First-principles data

We ran r²SCAN on the (102) surface plane of tetragonal SrPdAl6 [P4/mmm, #123] and found that its γ_surf is 1.07 J/m^2.

We ran RPBE on the (10-14) surface plane of hexagonal NdZnGe [P63/mmc, #194] (remark: on (10−14), with the saddle 0.70 eV below the gas) and found that its DFT-RPBE CO2 dissociation barrier starting from the gas-phase molecule is 0.00 eV.

We ran GGA-PBEsol on orthorhombic Pr2Ni3Ge5 [Ibam, #72] and found that its ΔHf is -0.72 eV atom⁻¹.

When the (11-20) surface plane of trigonal Fe4AlGe [P3m1, #156] is calculated with r²SCAN, the γ_surf is 1.47 J/m^2.

When rhombohedral Zr6CO [R32, #155] is calculated with r²SCAN, the mass density is 6.42 g/cm³, the energy relative to the most stable decomposition products is 51 meV/atom, the cohesive energy is 6.56 eV atom⁻¹ and the N(EF) is 0.87 per eV per atom.

When the (211) surface plane of cubic Ca4MgCu [F-43m, #216] is calculated with r²SCAN, the γ_surf is 0.63 J/m^2.

When tetragonal Zr2Ni2In [P4/mbm, #127] is calculated with r²SCAN, the net magnetic moment μ is 0.00 μ_B/atom.

We ran HSE06 with spin-orbit coupling where it matters, averaged at 300 K, over all directions on Cu2InGaTe4 [I-4] and found that its direction-averaged hole mass from HSE06 is 0.43 m0.

We ran r²SCAN on orthorhombic Y2WO6 [P212121, #19] and found that its formation energy of a surface O vacancy is 4.19 eV.

We ran r²SCAN on monoclinic Na2Nb4O11 [Cc, #9] and found that its net magnetic moment μ is 0.00 μ_B/atom.

We ran r2SCAN+rVV10 on NiAs-type NiSe and found that its maximum on-site magnetic moment is 1.12 μB, its μ_0M_s is 0.00 T and its energy change from FM to the most stable non-FM ordering is -161 meV per magnetic atom.

We ran r2SCAN+rVV10 on the (21-34) surface of NaBiS2 [R-3m] and found that its γ_surf is 0.50 J/m^2.